| compound | symmetry | system | functional | remark | result |
|---|---|---|---|---|---|
| Bi3In4S10 | #2 | S vacancy (V_S), Wyckoff position 2i (0.37, 0.52, 0.9) | DD-RSH-CAM | further charges may be stable | charge-state transition level (4+/0) referenced to the VBM 0.78 eV; charge-state transition level (4+/0) under the CBM 0.85 eV; charge-state transition level (0/2−) referenced to the VBM 1.03 eV; charge-state transition level (0/2−) under the CBM 0.61 eV |
| MgCdTeSe | #160 | N on the Se site (N_Se) | HSE06 hybrid DFT | - | charge-state transition level (0/1−) referenced to the VBM 0.11 eV; charge-state transition level (0/1−) under the CBM 1.72 eV |
| Y6CN2 | #12 | neutral C vacancy (V_C), carbon chemical potential at its upper limit | r²SCAN+rVV10 | - | ΔE_f 1.7 eV |
| Ta2O5 | #8 | Cl on the O site (Cl_O), position 2a, x/a = 0.59, y/b = 0, z/c = 0.37 | r²SCAN with HSE06 band edges | further charges may be stable | zero-phonon energy for hole capture at a centre of charge 0 4.03 eV; d_FC (hole capture, initial charge state 0) 0.89 eV; mean phonon energy E_ph for capture of a hole by the 0 charge state 74 meV; lower limit of the Huang-Rhys parameter for hole capture at q = 0 12.0; classical barrier for nonradiative hole capture in charge state 0 2.75 eV; peak photon energy emitted if hole capture by the 0 charge state is radiative 3.13 eV |